formula	case	method	remark	rigid dissociation energy for loss of neutral Br (no atoms relaxed) [eV]
aminated monoclinic HfO2(001), with 3.8 bridging NH2 and 3.8 bridging OH per nm², then modified (NH2 replaced by Br: 0.9 per nm²)	recoil ejection of Br from the surface, kick along the outward normal to the Br atom, which has 1 Br-Hf bond to the surface and lies 0.19 Å below the highest atom, 1.06 nm² cell at 0 K	r2SCAN	not checked against measurements	5.04